Calculated properties

At the r2SCAN on HSE06 geometries level, a defect pair of a Mg dopant on a Zn site and a Sn dopant on a Zn site (Mg_Zn–Sn_Zn) in ZnO (charge +1, spin 1/2, about Cs symmetry, nucleus: Mg with 4 O at 1.94 to 2.02 Å, part of the defect, 3.3 Å from the atom with the most spin) (remark: probably depends on the cell's size; the isotropic part lacks core polarization) shows an isotropic ²⁵Mg hyperfine coupling a of -2.45 MHz and an axial ²⁵Mg hyperfine coupling b (A∥ = a + 2b) of -0.07 MHz.
According to detailed balance with unit sticking on rev-vdW-DF2, CHCCCH/Rh(100) (remark: this method missed its lab check on binding energies) has a log10 of the desorption rate constant in s⁻¹ (200 °C) of -35.3, a log10 of the desorption rate constant in s⁻¹ (300 °C) of -26.0 and a log10 of the desorption rate constant in s⁻¹ (400 °C) of -19.5.
At the DFT-PBEsol level, an ordered alloy with Mg on 1 of 8 In sites in InP (space group F-43m) (neutral In7MgP8 cell of symmetry F-43m, in tension along [111], other stresses relaxed) (remark: not checked against measurements; earlier instabilities weren't tested) shows an ideal tensile strength (first peak of the true stress) of 12.0 GPa, an engineering tensile strain at the peak stress of 16.9 % and a change in the ideal tensile strength from the pure host's of -3.9 %.
At the DFT-PBEsol level, the band of the bend of OH bonded to Ga and In (one mode per cell) at the reacting site before the step O-HfCl3* + H2O → O-HfCl2(OH)* + HCl (earlier: HfCl4 binds at O-H and loses Cl as HCl) on a-InGaZnO₄ (6.9 OH/nm²) (1.2 nm² surface cell) (remark: such values missed their lab check in r2SCAN+rVV10; one small patch, and a learned potential made the glass; other bonds also changed, which the equation doesn't show) shows a harmonic wavenumber of 921 cm-1.
According to binary-encounter-Bethe (BEB) theory on Hartree-Fock orbitals with an ωB97M-V threshold, gaseous FeO (name: iron monoxide) (remark: not checked against measurements; its ionization threshold is unsure) has a total electron-impact ionization cross section at 10 eV of 0.223 Å², a total electron-impact ionization cross section at 12 eV of 0.548 Å² and a total electron-impact ionization cross section at 15 eV of 1.13 Å².
According to HSE06 ΔSCF on r2SCAN geometries, an O atom (neighbours Ga at 1.81 Å (which has 4 O), Ga at 1.92 Å (5 O), Ga at 2.09 Å (4 O); 2.53 Å from the defect) at an O vacancy with one H 3.0 Å away (charge -1; as H on metal; the missing O was bonded to 3 Ga; the metals nearest to the vacant site are Ga at 1.0 Å, Ga at 1.8 Å, Ga at 2.5 Å, Ga at 3.0 Å and Ga at 3.2 Å) in amorphous Ga₂O₃ (remark: not checked against measurements; a learned potential made the glass; metals trap two of the electrons; includes a lasting rearrangement of the glass; without the cell's charged background, about 0.2 eV higher per unit of positive charge) has a core-level O 1s binding-energy shift (relative to its element's mean in the defect-free film) of -1.19 eV.
At the PBEsol on r2SCAN+rVV10 geometries level, a freestanding (111)-oriented cubic Fm-3m HfO₂ thin film with a thickness of 5 cation layers (substitutional NH on O sites, 2 per side per 44 Å² cell) (remark: not checked against measurements) shows an energy of the crystal that it was cut from relative to the bulk monoclinic (P21/c) phase of 203.4 meV per cation.
According to HISS, N replacing O near the interface of an amorphous SiO₂ layer on amorphous InGaZnO₄ (distance from interface 1 into the amorphous InGaZnO₄: 1.3 Å) (remark: one site in one model; shallow levels aren't counted; includes a wider rearrangement of the stack; a lower state of another sort isn't counted; its depth differs with its charge) has a stable charge with the Fermi level at the VBM of amorphous InGaZnO4 of 7 e and a stable charge with the Fermi level at the CBM of amorphous InGaZnO4 of -1 e.
At the PBEsol on HSE06 geometries level, a defect pair of a Si dopant on a B site and the N vacancy (Si_B–V_N) in BN (space group No. 216) (charge 0, spin 1, about C3v symmetry, nucleus: N with 4 B at 1.54 to 1.57 Å, 2.8 Å from the atom with the most spin, mean of 6 alike) shows an isotropic ¹⁴N hyperfine coupling a of 5.09 MHz, an axial ¹⁴N hyperfine coupling b (A∥ = a + 2b) of 1.19 MHz and a net spin on the atom (in its Voronoi cell) of 0.043 electrons.
According to r2SCAN+rVV10, the etch reaction MnCl2(s) + CH3SH(g) → MnCl(SCH3)(g) + HCl(g) of bulk MnCl2 (space group R-3m) has an overall reaction energy per atom removed of 3.02 eV.
According to r2SCAN with HSE06 band edges, Zr on Mg's site in MgZn3Se4 (space group P-43m) (an ordered alloy) has a highest stable charge of 2 e and a lowest stable charge of 0.00 e.
According to DFT-r2SCAN, polar orthorhombic (Pca21) HfO2 with Lu on 6.25% of the cation sites and compensating vacancies on 1.56% of the O sites ((111) film at -2% biaxial strain, one quasi-random Hf30Lu2O63 cell, uniform polarization reversal through the tetragonal structure) (remark: not checked against measurements) has a switching barrier of 51.4 meV per formula unit, an energy of the reversed state relative to the start, with the dopants left in place of 12.3 meV per formula unit and a spontaneous polarization (half the charge switched along c) of 51.2 μC/cm².
According to DFT-HSE06, Cd on Ga's site next to a vacancy of Ga in wurtzite GaN (space group P63mc) (net spin 1 μB at charge +1 and 0 μB at charge 0) (remark: the same atoms are lower as another defect) has a transition level above valence band (+1/0) of 1.06 eV and a transition level below conduction band (+1/0) of 2.16 eV.
At the TASK level, P on Si's site near the interface of nitrided SiO2 on the polar faces of 4H-SiC (0.7 Å into the 4H-SiC from interface 1, the Si face, (0001), of 4H-SiC against nitrided SiO2) (remark: one site in one model; the same calculation in HSE06 missed its lab check) shows a transition level above valence band of 4H-SiC (+1/-1) of 2.86 eV.
At the DFT-HSE06 level, a defect pair of a Ga dopant on a Si site and a Ti dopant on a Si site (Ga_Si–Ti_Si) in 4H-SiC (space group No. 186) (4H polytype, charge 0, spin 1/2, on the hexagonal site of Si and the quasi-cubic site of Si, about Cs symmetry, nucleus: Si with 4 C at 1.88 to 1.90 Å, 1.88 Å from the atom with the most spin, mean of 2 alike) (remark: probably depends on the cell's size) shows a net spin on the atom (in its Voronoi cell) of 0.010 electrons, a net s spin on the atom (in its PAW sphere) of -0.002 electrons, a net p spin on the atom (in its PAW sphere) of 0.004 electrons and a net d spin on the atom (in its PAW sphere) of 0.009 electrons.
At the DFT-r2SCAN level, an In atom (bonded to 5 O; 3.98 Å from the defect) at an O vacancy holding one H (charge +1; as H on metal; the missing O was bonded to 3 In; nearest metals In at 1.9 Å, In at 2.0 Å, In at 2.1 Å, In at 3.6 Å and In at 3.7 Å) in amorphous In-Zn oxide (In:Zn = 5:1) (remark: such values missed their lab check, which had only other elements; a learned potential made the glass) shows a quadrupole coupling C_Q of ¹¹⁵In of 264 MHz and a field-gradient asymmetry η of 0.59.
At the PBEsol on HSE06 geometries level, a Fe dopant on a La site (Fe_La) in A-La₂O₃ (net charge +1, S = 3 spin state, roughly Cs-symmetric) (remark: not a gapped ground state in this method) shows a net spin on all the Fe atoms of 3.91 electrons, a net spin on all the La atoms of 0.07 electrons and a net spin on all the O atoms of 2.02 electrons.
According to DFT-r2SCAN, interstitial O in amorphous In-Ga-Zn oxide (In:Ga:Zn = 2:1:3) (charge 0, as a peroxide ion, with O bonded to Zn at 2.01 Å, Ga at 2.13 Å, Zn at 2.39 Å, and O bonded to Zn at 1.98 Å, Zn at 2.09 Å, In at 2.50 Å) (remark: a learned potential made the glass) has a O-O bond length of 1.481 Å, a highest harmonic wavenumber of the defect's atoms, with the host held of 858 cm-1 and a mean Bader charge of that O of -0.69 e.
At the r2SCAN-D4//ωB97X-D3(BJ) level, the gas-phase ligand transfer Ti(CH₃CH(CH₃)O)4 + SiH₂Cl₂ -> Ti(CH₃CH(CH₃)O)3Cl + SiH₂ClOCH(CH₃)₂ (remark: not checked against measurements) shows a reaction enthalpy at 298 K of -46.7 kJ/mol.
According to DFT-HSE06, S on N's site in wurtzite AlN (space group P63mc) (net spin 0 μB at charge +1 and 1 μB at charge 0) (remark: such energies were too low in their lab check) has a vertical photoionization energy (electron release from charge 0) of 1.70 eV and a vertical emission energy if radiative (hole capture at charge 0) of 3.89 eV.
According to RPBE on rescaled r2SCAN geometries (VASP), Cu substituting for Sc at the (111) antiphase boundary in Al₃Sc (space group No. 221) (displacement vector 1/2[1-10], relative to its bulk site) (remark: not checked against measurements; the reference site may not be converged; a lower structure may be missing) has a site energy (1.2 Å from the fault's middle, beside 11 Al and 1 Sc) of -0.565 eV and a site energy (3.5 Å from the fault's middle, beside 12 Al) of -0.136 eV.
At the PBEsol ΔSCF on HSE06 geometries level, an O atom (bonded to 2 Si at 1.65 Å with an angle of 125°; 2.5 Å from the defect's centre; 1.4 Å into the Si0.75Ge0.25 from the interface) at interstitial H (charge 0; spin moment 1 μB; 0.6 Å into the amorphous SiO2 from the interface) in a stack of SiO2 on Si0.75Ge0.25(001) strained to Si (remark: atoms' shifts narrowly missed their lab check; one small model of the interface; the alloy is an ordered stand-in; includes a wider rearrangement of the stack; includes this model's interface dipole) shows an initial-state part of the O 1s shift (relative to the mean line inside the amorphous SiO2 without the defect) of 0.19 eV and a final-state (screening) part of the O 1s shift (relative to the mean line inside the amorphous SiO2 without the defect) of -1.48 eV.
At the r2SCAN on HSE06 geometries level, a defect pair of a La dopant on a Zr site and a Ti dopant on a Zr site (La_Zr–Ti_Zr) in monoclinic ZrO₂ (space group No. 14) (charge 0, spin 1/2, about C1 symmetry, nucleus: O with 1 O at 2.16 Å and 3 Zr at 2.16 to 2.20 Å, with the most spin) (remark: a lower, rearranged state exists) shows a quadrupole coupling eQVzz/h of ¹⁷O of -8.74 MHz and a net spin on the atom (in its Voronoi cell) of 0.587 electrons.
At the harmonic transition-state theory on RPBE//rev-vdW-DF2 level, (CH₃)₂NNH₂* dissociating to N(CH₃)₂* + NH₂* on Ru(0001) carrying 1.9 preadsorbed (Cp) per square nanometre (supercell area of 1.59 nm²) (remark: any barrier to entering the layer is left out; may be too fast, as any rise to the separated fragments isn't counted) shows a log10 of the reaction probability per collision from the gas (300 °C, if the layer doesn't block it) of -10.6.
At the r2SCAN+rVV10 level, an Al atom (in C4H10AlO3; bonded to 2 C, and to 2 O of the surface) of the adsorbed product of the step O-AlEt2* + O3 → O-AlEt(CH2CH2-OOOH)* (earlier: AlEt3 monomer binds at O-H and loses Et as C2H6) on α-cristobalite SiO₂(101) surface with 4.9 single silanol groups per nm² (coverage 0.61 × 10¹⁴ cm⁻²) (remark: the product may have lower forms) shows a shortest bond length Al-C of 1.96 Å, a longest bond length Al-C of 1.98 Å, a shortest bond length Al-O (to the surface) of 1.75 Å, a longest bond length Al-O (to the surface) of 1.99 Å and a height above the adsorbate-free surface's top heavy atom of 0.9 Å.
At the HSE06 on r2SCAN geometries level, an O atom (bonded to 2 In and 2 Ga; 2.64 Å from the defect) at an O vacancy (charge +2; the missing O was bonded to 3 In and 1 Ga; nearest metals In at 2.3 Å, In at 2.3 Å, Ga at 2.5 Å, In at 2.9 Å and Ga at 3.6 Å) in amorphous In-Ga oxide (In:Ga = 1:2) (remark: such values missed their lab check; a learned potential made the glass; includes a lasting rearrangement of the glass) shows a quadrupole coupling C_Q of ¹⁷O of 0.87 MHz.
According to DFT-r2SCAN, NiAl (space group No. 221) ((110)[001] shear at a constant hydrostatic pressure of 4 GPa, other stress components relaxed, stress and strain relative to the hydrostatic state) (remark: past the first instability in r2SCAN) has a true shear stress (at 21% shear strain) of 19.8 GPa, a true shear stress (at 24.5% shear strain) of 20.2 GPa, a true shear stress (at 28% shear strain) of 20.0 GPa and a true shear stress (at 31.5% shear strain) of 19.2 GPa.
At the HSE06 on r2SCAN geometries level, an O atom (bonded to 1 Ga and 3 Zn; 3.66 Å from the defect) at interstitial H (charge -1; as a hydroxyl; nearest metals Zn at 2.5 Å, Zn at 2.5 Å, Zn at 2.8 Å, Zn at 2.9 Å and Ga at 3.0 Å) in amorphous Ga-Zn-O with Ga:Zn = 1:5 (remark: such values missed their lab check; a learned potential made the glass; metals trap two of the electrons, and in HSE06 such forms are almost never as stable as charge +1; includes a lasting rearrangement of the glass) shows a quadrupole coupling C_Q of ¹⁷O of 2.17 MHz.
According to ωB97M-V/SMD//B3LYP-D4, aqueous Si-O scission with F⁻ as the etching species (SiH(GeH₃)₂-OH cluster for SiGe) (plus 3 explicit H2O, etchant conc. 1 M, proceeding associatively) (remark: this method missed its lab check; in ωB97M-V/SMD it lies below a neighboring minimum, so is no barrier from that side) has a Gibbs energy of the second transition state relative to the separated reactants (Si-O breaks and 2 H transfers, 25 °C) of 86.0 kJ/mol.
According to r2SCAN+rVV10, a ferroelectric Pca2_1 ZrO₂(001) film sandwiched between Mo(110) electrodes under short-circuit conditions (8 cation planes thick, bcc Mo strained to fit the film, abrupt single-domain model, polarization counted from cubic fluorite, with 1 O removed for each outermost cation at its top interface) (remark: not checked against measurements; such voltages were far off in lab checks, mostly with the wrong sign) has a built-in voltage (top electron barrier minus bottom, at zero displacement field) of -0.59 V.
At the DFT-r2SCAN level, the recoil ejection of GeF from the surface of fluorinated rutile GeO2(110), with 5.6 terminal F and 5.6 bridging F per nm² (outward-normal kick to the whole GeF group incl. shared ligands, 4 Ge-O, 1 Ge-F and 1 F-Ge bonds to the surface, Ge 1.96 Å below the highest atom, 1.07 nm² cell, 0 K) shows a mean length of its Ge-O bonds to the surface (before the kick) of 1.86 Å, a length of its Ge-F bond to the surface (before the kick) of 1.92 Å, a length of its F-Ge bond to the surface (before the kick) of 1.92 Å, a Ge-F bond length within the group (before the kick) of 1.92 Å, a total Bader charge of the group (before the kick) of 1.80 e and a Bader charge of the kicked Ge (before the kick) of 2.46 e.
According to r2SCAN+rVV10 on rev-vdW-DF2 geometries, an ordered monolayer of the phosphonic acid C4H11O3P (R-PO(OH)2 → RPO3* + H2, R = butyl) on adsorbate-free Pt(111) surface (areal density 3.75 nm⁻², 1-molecule supercell) (remark: not checked against measurements) has a reaction energy per molecule (from the uncoated surface and the gas, negative if favourable) of -0.28 eV and a work function of the uncoated surface of 5.85 eV.